Calculated properties

Task: estimate the r²SCAN result for Ga-substituted 3C-SiC (F-43m, 1.56% of the C sublattice, dopant concentration 7.6×10²⁰ cm⁻³) (periodic dopants in charge state q = 0, undoped lattice parameters from r2SCAN, w/o SOC) (remark: not checked against measurements).
Answer: rms hole–defect scattering matrix element of the dopant multiplied by supercell volume Ω, for q = 0.62 Å⁻¹ at 0.14 eV from the valence band maximum 25 eV Å³

Task: estimate the TASK on r²SCAN geometries result for 3C-SiC (F-43m) containing 1.5×10²¹ cm⁻³ of substitutional B_Si (3.12% of the Si sublattice) (periodic dopants in charge state q = 0, undoped lattice parameters from r2SCAN, w/o SOC) (remark: not checked against measurements).
Answer: rms hole–defect scattering matrix element of the dopant multiplied by supercell volume Ω, for q = 0.72 Å⁻¹ at 0.16 eV from the valence band maximum 25 eV Å³

Task: estimate the r²SCAN result for Ge:Al (Fd-3m, [Al] = 6.8×10²⁰ cm⁻³, 1.56% of Ge sites) (periodic dopants in charge state q = 0, undoped lattice parameters from r2SCAN, w/o SOC, CB edge taken as E_c(L)) (remark: not checked against measurements).
Answer: rms hole–defect scattering matrix element of the dopant multiplied by supercell volume Ω, for q = 0.55 Å⁻¹ at 0.38 eV from the valence band maximum 46 eV Å³

Q: What does TASK on r²SCAN geometries give for InAs (F-43m) with Mg on 1.56% of the In sites (2.8×10²⁰ cm⁻³) (periodic array of neutral dopants, at the undoped r2SCAN+rVV10 lattice, no spin-orbit coupling) (remark: not checked against measurements)?
A: The rms hole–defect scattering matrix element of the dopant multiplied by supercell volume Ω, for q = 0.45 Å⁻¹ at 0.17 eV from the valence band maximum is 20 eV Å³.

Task: estimate the HSE06 on r²SCAN geometries result for 3C-SiC (F-43m) containing 1.8×10²¹ cm⁻³ of substitutional B_Si (3.7% of the Si sublattice) (periodic dopants in charge state q = 0, undoped lattice parameters from r2SCAN, w/o SOC) (remark: not checked against measurements).
Answer: rms hole–defect scattering matrix element of the dopant multiplied by supercell volume Ω, for q = 0.83 Å⁻¹ at 0.26 eV from the valence band maximum 16 eV Å³

Q: What does LAK on r²SCAN+rVV10 geometries give for 2H-MoSe2 (P63/mmc) with Nb on 3.12% of the Mo sites (5.0×10²⁰ cm⁻³) (bulk layered crystal, periodic array of neutral dopants, at the undoped r2SCAN+rVV10 lattice, no spin-orbit coupling) (remark: not checked against measurements)?
A: The rms hole–defect scattering matrix element of the dopant multiplied by supercell volume Ω, for q = 0.95 Å⁻¹ at 0.30 eV from the valence band maximum is 35 eV Å³.

Q: What does LAK on r²SCAN geometries give for Si3Ge (P-4m2) with Ga on 6.25% of the Ge sites (7.5×10²⁰ cm⁻³) (ordered alloy, periodic array of neutral dopants, at the undoped r2SCAN lattice, no spin-orbit coupling) (remark: not checked against measurements)?
A: The rms hole–defect scattering matrix element of the dopant multiplied by supercell volume Ω, for q = 0.57 Å⁻¹ at 0.32 eV from the valence band maximum is 79 eV Å³.

Q: What does HSE06 on r²SCAN geometries give for carbon-doped InP (F-43m) with a dopant concentration of 7.3×10²⁰ atoms/cm³ (3.7% of the phosphorus replaced) (periodic doping, neutral charge state, lattice vectors held at pristine r2SCAN+rVV10 values, SOC off) (remark: not checked against measurements)?
A: The rms hole–defect scattering matrix element of the dopant multiplied by supercell volume Ω, for q = 0.62 Å⁻¹ at 0.28 eV from the valence band maximum is 6 eV Å³.

Task: estimate the TASK on r²SCAN geometries result for 3C-SiC (F-43m) containing 3.0×10²¹ cm⁻³ of substitutional Al_Si (6.25% of the Si sublattice) (periodic dopants in charge state q = 0, undoped lattice parameters from r2SCAN, w/o SOC) (remark: not checked against measurements).
Answer: rms hole–defect scattering matrix element of the dopant multiplied by supercell volume Ω, for q = 1.02 Å⁻¹ at 0.17 eV from the valence band maximum 41 eV Å³

Task: estimate the LAK on r²SCAN geometries result for indium-doped SiGe (F-43m) with a dopant concentration of 2.2×10²⁰ atoms/cm³ (0.926% of the silicon replaced) (ordered alloy phase, periodic dopants in the neutral charge state, undoped r2SCAN lattice vectors, spin-orbit effects omitted) (remark: not checked against measurements).
Answer: rms hole–defect scattering matrix element of the dopant multiplied by supercell volume Ω, for q = 0.38 Å⁻¹ at 0.14 eV from the valence band maximum 180 eV Å³

Q: What does r²SCAN on r²SCAN+rVV10 geometries give for 2H-MoS2 (P63/mmc) with Nb on 2% of the Mo sites (3.7×10²⁰ cm⁻³) (bulk layered crystal, periodic array of neutral dopants, at the undoped r2SCAN+rVV10 lattice, no spin-orbit coupling) (remark: not checked against measurements)?
A: The rms hole–defect scattering matrix element of the dopant multiplied by supercell volume Ω, for q = 0.46 Å⁻¹ at 0.31 eV from the valence band maximum is 100 eV Å³.

Q: What does HSE06 on r²SCAN geometries give for boron-doped SiGe (F-43m) with a dopant concentration of 7.3×10²⁰ atoms/cm³ (3.12% of the germanium replaced) (ordered alloy phase, periodic dopants in the neutral charge state, undoped r2SCAN lattice vectors, spin-orbit effects omitted) (remark: not checked against measurements)?
A: The rms hole–defect scattering matrix element of the dopant multiplied by supercell volume Ω, for q = 0.57 Å⁻¹ at 0.34 eV from the valence band maximum is 44 eV Å³.

Q: What does LAK on r²SCAN geometries give for F-43m GaAs with [Zn_Ga] = 1.4×10²¹ cm⁻³ (6.25% of Ga sites) (periodic dopants in charge state q = 0, undoped lattice parameters from r2SCAN, w/o SOC) (remark: not checked against measurements)?
A: The rms hole–defect scattering matrix element of the dopant multiplied by supercell volume Ω, for q = 0.78 Å⁻¹ at 0.29 eV from the valence band maximum is 65 eV Å³.

Task: estimate the r²SCAN result for the Fd-3m germanium host with indium impurities at 3.12% occupancy of the Ge site (1.4×10²¹ cm⁻³) (periodic dopants in charge state q = 0, undoped lattice parameters from r2SCAN, w/o SOC, CB edge taken as E_c(L)) (remark: not checked against measurements).
Answer: rms hole–defect scattering matrix element of the dopant multiplied by supercell volume Ω, for q = 0.78 Å⁻¹ at 0.40 eV from the valence band maximum 120 eV Å³

Task: estimate the r²SCAN result for the Fd-3m germanium host with thallium impurities at 3.12% occupancy of the Ge site (1.4×10²¹ cm⁻³) (periodic dopants in charge state q = 0, undoped lattice parameters from r2SCAN, w/o SOC, CB edge taken as E_c(L)) (remark: not checked against measurements).
Answer: rms hole–defect scattering matrix element of the dopant multiplied by supercell volume Ω, for q = 0.78 Å⁻¹ at 0.40 eV from the valence band maximum 140 eV Å³

Task: estimate the r²SCAN result for silicon-doped GaAs (F-43m) with a dopant concentration of 8.1×10²⁰ atoms/cm³ (3.7% of the arsenic replaced) (periodic dopants in charge state q = 0, undoped lattice parameters from r2SCAN, w/o SOC) (remark: not checked against measurements).
Answer: rms hole–defect scattering matrix element of the dopant multiplied by supercell volume Ω, for q = 0.64 Å⁻¹ at 0.34 eV from the valence band maximum 47 eV Å³